Calculated properties

HSE06 gives Zn₄Cd₂SSe₅ (space group Cm, monoclinic) an enthalpy of formation of -0.83 eV/atom. HSE06 gives Nb₇Hf₂C₆ (space group P1, triclinic) (remark: doubtful: it includes the strain energy of another functional's geometry) an enthalpy of formation of -0.77 eV/atom.